DFT results

| compound | system | method | magnetic moment from the spin density inside the C's atomic spheres at a simulation time of 2.92 fs [μB] | magnetic moment from the spin density inside the C's atomic spheres at a simulation time of 6.14 fs [μB] | magnetic moment from the spin density inside the C's atomic spheres at a simulation time of 9.32 fs [μB] | magnetic moment from the spin density inside the C's atomic spheres at a simulation time of 14.07 fs [μB] | magnetic moment from the spin density inside the C's atomic spheres at a simulation time of 20.46 fs [μB] | magnetic moment from the spin density inside the C's atomic spheres at a simulation time of 27.24 fs [μB] |
|---|---|---|---|---|---|---|---|---|
| freestanding 1LG | recoil ejection of C from the surface, primary knock-on atom: outermost C with 3 C–C bonds to the surface, 21.82 eV along the outward normal, 3.91 nm² simulation cell, 0 K, one trajectory | r²SCAN molecular dynamics | 0.00 | 0.00 | 0.00 | 0.00 | 0.80 | 0.92 |